{"formula": "La₃BiO₃(100) slab", "sg": "C2/m, No. 12", "case": "terminated by O over La₂Bi", "xc": "r²SCAN", "perpendicular relaxation of the outermost oxygen atoms away from the slab's central plane [Å]": -0.17}
{"formula": "YRhO₃(001) slab", "sg": "Pnma, No. 62", "case": "terminated by 2 O over O, from the bulk band edges", "xc": "r²SCAN", "ionisation energy [eV]": 4.85}
{"formula": "Ca3SiO", "sg": "Imma", "case": "B on Si's site, in the growth that favours it most", "xc": "r²SCAN with HSE06 band edges", "defect formation energy E^f for a mid-gap Fermi level [eV]": 2.04}
{"formula": "Ca2Sn3O8", "sg": "C2/m", "case": "(110) surface, ending in O over O and Ca, from the bulk band edges", "xc": "HSE", "ionisation energy [eV]": 7.66}
{"formula": "type-I clathrate Ba₄Si₂₃(100) slab", "case": "terminated by Ba₃Si₆ over 2 Si", "xc": "r²SCAN", "work function Φ [eV]": 2.89}
{"formula": "AlSe", "sg": "R3m, No. 160", "xc": "r²SCAN+rVV10", "E_exf [meV Å⁻²]": 14.3, "energy of exfoliation [meV/atom]": 44, "ionisation energy of the monolayer [eV]": 6.07, "monolayer electron affinity [eV]": 3.78}
{"formula": "Na₅Nd₄Si₄O₁₆F", "sg": "I4̄, No. 82", "case": "interstitial H atom", "xc": "HSE", "remark": "4f levels left out", "trap level Et − Ev (+1/-1) [eV]": 4.25, "trap depth Ec − Et (+1/-1) [eV]": 2.08}
{"formula": "wurtzite GaP(112̄0) slab", "case": "terminated by GaP over GaP", "xc": "r²SCAN", "perpendicular relaxation of the outermost gallium atoms away from the slab's central plane [Å]": -0.42, "perpendicular relaxation of the outermost phosphorus atoms away from the slab's central plane [Å]": 0.16}
{"formula": "Li₂B₆O₉F₂", "sg": "Cc, No. 9", "case": "O monovacancy, crystallographic site 4a located at 0.25, 0.31, 0.57", "xc": "DD-RSH-CAM", "trap level Et − Ev (+2/0) [eV]": 5.99, "trap depth Ec − Et (+2/0) [eV]": 5.31}
{"formula": "coesite (SiO₂)", "case": "self-trapped electron", "xc": "r²SCAN", "self-trapping energy [eV]": 0.13, "energy level below the conduction band minimum [eV]": 3.56, "energy cost of the lattice distortion [eV]": 3.43}
{"formula": "Al₂O₃", "case": "Cᵢ diffusion, θ-phase, q=-2", "xc": "CCSD(T) embedded in RPA+", "remark": "this method missed its lab check", "migration energy along the [0 1 0] direction [eV]": 1.28}
{"formula": "TlTmS2", "sg": "R-3m", "case": "(10-14) surface, ending in S over TlTm, from the bulk band edges", "xc": "HSE", "remark": "4f levels left out", "ionisation energy [eV]": 4.47}
{"formula": "24R-SiC", "sg": "R3m, No. 160", "case": "Si interstitial, at the chemical potential limit most favorable to the defect", "xc": "r²SCAN with HSE06 band edges", "remark": "further charges may be stable", "formation energy at the VBM for charge state +4 [eV]": 2.71, "formation energy at the VBM for charge state +3 [eV]": 4.01, "formation energy at the VBM for charge state +2 [eV]": 4.95, "formation energy at the VBM for charge state +1 [eV]": 7.39}
{"formula": "Ga₇BN₈", "sg": "Cm, No. 8", "case": "neutral B monovacancy, B-rich growth conditions", "xc": "r²SCAN", "E_f [eV]": 6.32}
{"formula": "Sr2GeO4", "sg": "P21/c", "case": "As on Ge's site", "xc": "r²SCAN with HSE06 band edges", "emission bandwidth at room temperature for hole capture by a center of charge -1 [eV]": 0.82}
{"formula": "YSc₃Se₆", "sg": "P2₁/m, No. 11", "case": "Mg atom occupying a Sc lattice site, 2e site (0.17, 0.25, 0.6)", "xc": "HSE", "trap level Et − Ev (0/-1) [eV]": 0.03, "trap depth Ec − Et (0/-1) [eV]": 1.14}
{"formula": "Ba₂TiS₄", "sg": "P2₁/m, No. 11", "case": "N atom occupying a S lattice site, 4f (-0.01, 0.01, 0.72), growth limit minimizing the defect's ΔHf", "xc": "r²SCAN+rVV10 with HSE06 band edges", "defect formation energy E^f for a mid-gap Fermi level [eV]": 2.57}
{"formula": "Hf₃NbAl₈(011̄2) slab", "sg": "R3m, No. 160", "case": "terminated by HfNb over 2 Al", "xc": "r²SCAN", "work function Φ [eV]": 3.71}
{"formula": "Sr₂CaTeO₆(101̄) slab", "sg": "P2₁/c, No. 14", "case": "terminated by O over O and O", "xc": "r²SCAN", "perpendicular relaxation of the outermost oxygen atoms away from the slab's central plane [Å]": -0.32}
{"formula": "AgInTeS(110) slab", "sg": "I2₁2₁2₁, No. 24", "case": "terminated by Te over AgIn, from the bulk band edges", "xc": "r²SCAN+rVV10", "EA [eV]": 4.85}
{"formula": "MgZn₃S₄(001) slab", "sg": "I4̄2m, No. 121", "case": "terminated by half a plane of Zn over 2 S, from the bulk band edges", "xc": "r²SCAN", "ionisation energy [eV]": 6.11}
{"formula": "Ga₂GeSe(110) slab", "sg": "I4̄2d, No. 122", "case": "terminated by Ga over GeSe, from the bulk band edges", "xc": "HSE", "ionisation energy [eV]": 5.25}
{"formula": "K₄BeP₂", "sg": "R3̄m, No. 166", "case": "K monovacancy, 6c lattice site at (0, 0, 0.21) in reduced coordinates", "xc": "r²SCAN+rVV10 with HSE06 band edges", "remark": "further charges may be stable", "trap level Et − Ev (0/-1) [eV]": 0.77, "trap depth Ec − Et (0/-1) [eV]": 1.12}
{"formula": "Ba₃Ca₂Si₂N₆", "sg": "C2/c, No. 15", "case": "Cr atom occupying a Ca lattice site", "xc": "r²SCAN with HSE06 band edges", "remark": "further charges may be stable", "trap level Et − Ev (0/-1) [eV]": 2.43, "trap depth Ec − Et (0/-1) [eV]": 0.20}